The etch step (*O)3Si(OH) + HF(g) + H2O(g) → (*O)3SiF + H2O(g) + H2O(g) (HF replacing OH, with H2O as the proton's relay) on a-SiO₂, surface OH number density = 4.1 per nm² (four-coordinate silicon site, initial bond distances to oxygen 1.59, 1.61, 1.64 and 1.65 Å, 1.45 nm² cell) was studied in r2SCAN+rVV10 (remark: one patch of a glass that a learned potential made; one site of one small amorphous model; the surface is metastable, as it has a lower form), where its length of the newly formed Si-F bond in the product equals 1.58 angstrom.